r²SCAN gives KCaBiF$_6$ (Cmcm, #63) a density of 4.87 g/cm³ and a cohesive energy of 4.41 eV/atom.
r2SCAN+rVV10 gives In15AlN16 (I-43m) a density of 6.78 g/cm³, an energy above competing phases of 25 meV/atom and a cohesive energy of 3.96 eV/atom.